NiGeSi(100) slab (F4̄3m, cubic), NM calculation by RPBE → WF 4.52 eV
VYB₄(211) slab (Pbam, orthorhombic) by r²SCAN+rVV10 → WF 3.98 eV
Mo₂Ta(101) slab (I4/mmm, tetragonal) by r²SCAN → WF 3.83 eV
Bi₂K₃(021) slab (C2/c, monoclinic) by r²SCAN+rVV10 → WF 2.90 eV
Co3Si2 (P-3m1), (11-22) surface, no spin by r²SCAN → WF 4.87 eV
SnAlNb₆(321) slab (Pm3̄, cubic) by r²SCAN → WF 3.91 eV
SbTeSe₄(001) slab (P2/m, monoclinic) by optB86b-vdW → WF 5.45 eV
La2SnTe (C2/c), (22-1) surface by r²SCAN+rVV10 → WF 3.48 eV
Rh₃LaGe₂(101̄1) slab (P6/mmm, hexagonal) by r²SCAN+rVV10 → WF 4.27 eV
Nb5Mo (C2/m), (11-1) surface by r²SCAN → WF 3.83 eV
rock-salt HfC(100) slab by r²SCAN → WF 4.16 eV [expt.: work function = 3.26 eV (single crystal, (100) face, cold field emission tip, from FN slope and energy distribution, field emission FN plot)]
ZnAu₂Hf(331) slab (Fm3̄m, cubic) by r²SCAN → WF 4.51 eV
V(211) slab (Pm3̄n, cubic) by r²SCAN → WF 4.08 eV [expt.: V (bcc, Im-3m): work function = 4.3 eV (photoelectric emission)]
MoNb₂Hf(310) slab (Fm3̄m, cubic) by r²SCAN → WF 3.60 eV
MoSi2-type CuHf₂(100) slab (I4/mmm, tetragonal) by r²SCAN → WF 3.59 eV
AlY₃N(211) slab (Pm3̄m, cubic) by r²SCAN → WF 2.87 eV
Pd₃LaSb₂(113̄) slab (C2/m, monoclinic) by r²SCAN → WF 4.26 eV
Sr₂Te(101̄7) slab (R3̄m, rhombohedral) by r²SCAN+rVV10 → WF 2.75 eV
NiGeSb(011) slab (Pbca, orthorhombic), NM calculation by r²SCAN → WF 4.69 eV
BiLu₂O₂(001) slab (I4/mmm, tetragonal) by r²SCAN → WF 5.33 eV
Cu₄ScLa(112̄4) slab (P6/mmm, hexagonal) by r²SCAN → WF 3.32 eV
SnPtO₄(010) slab (Cmmm, orthorhombic) by r²SCAN → WF 6.24 eV
Mo₂VTi₂(011̄5) slab (R3̄m, rhombohedral) by r²SCAN → WF 4.51 eV
Al₂Li₃(011̄5) slab (R3̄m, rhombohedral) by r²SCAN → WF 3.83 eV
NiOsSb4 (C2/m), (110) surface, no spin by r²SCAN+rVV10 → WF 4.79 eV
ZrSc₂N₂(103) slab (Immm, orthorhombic) by r²SCAN → WF 2.78 eV
FeGe(311) slab (C2/m, monoclinic) by r²SCAN → WF 4.41 eV
Hf₅ScN₄(401) slab (C2/m, monoclinic) by DFT-LDA → WF 3.74 eV
Al₁₁La(100) slab (I4₁/amd, tetragonal) by r²SCAN → WF 3.65 eV
PtPd₂₃Sr₈O₃₂(100) slab (I4̄m2, tetragonal) by r²SCAN → WF 3.34 eV
Ca2Au3As (Cmce), (001) surface by r²SCAN → WF 2.07 eV
Mo₃CsTe₃(123̄0) slab (P6₃/m, hexagonal) by r²SCAN+rVV10 → WF 3.45 eV